Computed values

Sc6Fe16Ga7Ge (space group No. 225) by r2SCAN -> mean linear thermal expansion coefficient at 300 K within the full quasi-harmonic approximation (r2SCAN) 9.1 10⁻⁶/K, r²SCAN fraction of the positive part of CTE(300 K) compensated by modes with γ_i < 0 14 %, high-temperature α_V·B_T (r2SCAN estimate) 2.96 MPa/K
Mg3VO4 (space group P2/c) by r²SCAN+U -> mean free path at which the normalized cumulative κ_ph reaches 0.5 at 300 K in r²SCAN+U BTE calculations 43.8 nm, four-phonon contribution to the total scattering of heat-carrying phonons at 300 K (r2SCAN+U) 6 %